Calculated properties

r²SCAN run on Ag2Ga3 (P-3m1) finished: ρ_calc = 7.550 g/cm^3, average nearest-neighbor distance = 2.648 angstrom, a = 4.418 angstrom, c-axis length = 5.528 angstrom, mean radius of the first coordination shell around the gallium site = 2.902 angstrom
r²SCAN run on rock-salt MgSe, +2.4% axial strain in the [001] direction finished: ρ_calc = 4.131 g/cm^3, average nearest-neighbor distance = 2.722 angstrom, shortest Se–neighbor distance in the first coordination shell = 2.722 angstrom, longest Se–X distance (X = first-shell neighbor) = 2.802 angstrom, ⟨ε⊥⟩ = -0.519 %; vs lab value: unstrained MgSe (rock salt, Fm-3m): density = 4.21 g/cm³
r²SCAN run on Li4NiZn3 (P4/mmm) finished: ρ_calc = 4.386 g/cm^3, average nearest-neighbor distance = 2.558 angstrom, a = 2.984 angstrom, c-axis length = 12.02 angstrom, average Li-site bond length (14 nearest neighbors) = 2.764 angstrom
PBEsol run on TiMo4Al3 (I4/mmm) finished: ρ_calc = 7.028 g/cm^3, average nearest-neighbor distance = 2.684 angstrom, a = 3.796 angstrom, c-axis length = 16.81 angstrom, average Mo-site bond length (12 nearest neighbors) = 2.783 angstrom
PBEsol run on Nb3VO10 (P1) finished: ρ_calc = 2.707 g/cm^3, average nearest-neighbor distance = 1.751 angstrom, a = 5.588 angstrom, lattice parameter b = 5.590 angstrom, c-axis length = 9.615 angstrom, avg. NN distance (V) = 1.703 angstrom
r²SCAN run on LiTe2S (Cm) finished: ρ_calc = 4.583 g/cm^3, average nearest-neighbor distance = 2.491 angstrom, a = 8.412 angstrom, lattice parameter b = 3.776 angstrom, c-axis length = 7.122 angstrom, cell angle beta (conventional cell) = 109.6 degrees
r²SCAN run on Zn2ZrO4 (Pbam) finished: ρ_calc = 5.736 g/cm^3, average nearest-neighbor distance = 1.964 angstrom, a = 5.215 angstrom, lattice parameter b = 9.674 angstrom, c-axis length = 3.283 angstrom, average Zn-site bond length (6 nearest neighbors) = 2.314 angstrom
r²SCAN run on VInAsF6 (P3) finished: ρ_calc = 3.274 g/cm^3, a = 5.674 angstrom